Crystal	Symmetry	Case	Theory	Remark	Result
the reaction CHCHNH* → CHCHN* + H* on Ni/Si-terminated NiSi(010) (axes b < a < c)	-	-	rev-vdW-DF2	not checked against measurements	ΔrE for separately adsorbed species 0.20 eV
amorphous SiO2 with 4.1 OH/nm²	-	band of the symmetric Hf-O stretch of OH bonded to Hf (mixed with the motion of the slab's own bonds; one mode per cell) at the reacting site before the step O-H* + O-Hf(OH)3* → (O)2Hf(OH)2* + H2O (earlier: HfCl4 binds at O-H and loses Cl as HCl, then H2O replaces the grafted group's Cl with OH, releasing HCl (three times)), 1.5 nm² supercell	PBEsol	one small patch, and a learned potential made the glass	average interatomic distance in the bonds that stretch 1.925 angstrom
Ir(111), with a quarter layer of O in fcc hollows (2×2)	-	band of the symmetric Ir-O stretch of OH bonded to two Ir (one mode per cell) at the reacting site after the step Ru(EtCp)2 → C14H17Ru* + H* (Ru(EtCp)2 dissociates at a C-H bond of an ethyl's CH3), 1.0 nm² cell	PBEsol	the product may have lower forms	average interatomic distance in the bonds that stretch 2.147 angstrom
vacancy-compensated Na-doped HfO2 (monoclinic, P21/c) with 6.25% Na on cation sites and 4.69% vacancies on O sites	-	zero external stress, random alloy modelled by one Hf30Na2O61 SQS	LDA	not checked against measurements	energy difference from the polar Pca2_1 phase, E − E(Pca2_1) -36.4 meV per formula unit
non-crystalline In–Ga–Zn oxide with [In]:[Ga]:[Zn] = 1:3:6	-	Zn atom (bonded to 4 O; 3.71 Å from the defect) at an O vacancy holding one H (charge -1; as H on metal; the missing O was bonded to 2 Ga and 2 Zn; nearest metals Zn at 1.8 Å, Zn at 2.2 Å, Ga at 2.7 Å, Ga at 3.1 Å and Ga at 3.4 Å)	HSE06 on r2SCAN geometries	such values missed their lab check; a learned potential made the glass; it may ionize in a larger cell; metals trap two of the electrons, and in HSE06 such forms are almost never as stable as charge +1	nuclear quadrupole coupling constant C_Q of ⁶⁷Zn 29.7 MHz
clean (100) surface of germanium with p(2×2) ordering of buckled dimers	-	Hf atom (bonded to 3 N and 5 C, and to Ge of the surface) of intact adsorbed HfCp(NMe2)3, adsorbate coverage of 0.78 per nm²	PBEsol ΔSCF on r2SCAN+rVV10 geometries	its lab check passed, but had no case like this; partly dissociated, with a bond stretched by over 18%; its calibration, in a metal, may not carry over; less sure, as electrons probably drifted into a level that the hole pulls down; less sure for a transition metal in a compound	EB(Hf 4f7/2) (adsorbate-free surface E_vac = 0, calibrated to one experimental line) 20.91 eV
non-crystalline In–Ga–Zn oxide with [In]:[Ga]:[Zn] = 2:1:3	-	O atom (neighbours Zn at 1.95 Å (which has 4 O), Zn at 1.98 Å (4 O), Zn at 1.98 Å (4 O), Zn at 2.04 Å (4 O)), defect-free quenched configuration #4, spectral broadening 1 eV, measured ZnO peak used as the energy calibration standard	LAK with a full core hole on r2SCAN geometries	such values missed their lab check; a learned potential made the glass	O K-edge onset energy (σ = 0.25 Mb) 531.83 eV; E_centroid (O K-edge XAS, 528–548 eV) 538.55 eV; O K-edge XAS peak position (1st of 2 peaks) 537.5 eV; absorption peak position E_peak at the O K edge (peak 2 of 2) 543.9 eV
monoclinic (P21/c) Hf0.5Zr0.5O2 with N on 3.12% of the anion sites and compensating vacancies on 1.56% of the O sites	-	clamped to the polar phase's (111) plane at 0% biaxial strain, in its own lowest orientation, one quasi-random Hf16Zr16O61N2 cell	PBEsol	not checked against measurements; the monoclinic phase is strongly distorted	shortest edge length of the pseudo-cubic unit cell 5.077 angstrom; intermediate pseudocubic lattice parameter 5.174 angstrom; max(apc, bpc, cpc) 5.385 angstrom
rock salt tantalum carbide	Fm-3m, cubic	B–vacancy defect pair (B_C–Vac_C), in the most stable geometry along its diffusion pathway	RPBE	a rival form or path lies close; not checked against measurements	Ω_rel 0.4 Å³
TiN(111) surface with every next-layer N site taken by O and H bound to one O in three	-	reaction O-H* + Si2Cl6 → O-Si(SiCl3)Cl2* + HCl (first ligand exchange; SiCl3 = trichlorosilyl), surface cell area 0.93 nm²	transition-state theory on rev-vdW-DF2//r2SCAN+rVV10	r2SCAN+rVV10 missed its lab check on barriers	log10 of the reaction rate per free site in s⁻¹ from the gas at 1 Torr and 100 °C -6.1; log10 of the reaction rate per free site in s⁻¹ from the gas at 1 Torr and 200 °C -5.0; log10 of the reaction rate per free site in s⁻¹ from the gas at 1 Torr and 300 °C -4.2; log10 of the reaction rate per free site in s⁻¹ from the gas at 1 Torr and 400 °C -3.6; base-10 logarithm of the rate constant (s⁻¹) at 100 °C, with the adsorbed state as the initial state -1.0; base-10 logarithm of the rate constant (s⁻¹) at 200 °C, with the adsorbed state as the initial state 1.6
zinc-blende GaP	F-43m	vacancy of P next to interstitial H, charge +1, spin 1/2, about Cs symmetry, nucleus: Ga with 1 H at 1.60 Å and 3 P at 2.35 to 2.36 Å, 3.91 Å from the atom with the most spin	HSE06	this charge is never the stable one; the isotropic part lacks core polarization	Fermi contact term for ⁶⁹Ga 422 MHz; anisotropic part (A∥ − a_iso)/2 of the ⁶⁹Ga hyperfine interaction 17.3 MHz
reaction SiH4* → SiH3* + H* on Ni-terminated δ-Ni2Si(100) (axes b < a < c) precovered with 1.9 (EtCp) per nm²	-	1.57 nm² surface supercell	harmonic transition-state theory on rev-vdW-DF2	this method missed its lab check on clean surfaces' barriers; any barrier to entering the layer is left out	base-10 logarithm of the reaction probability per incident gas molecule at 300 °C, if not blocked by the layer 0.0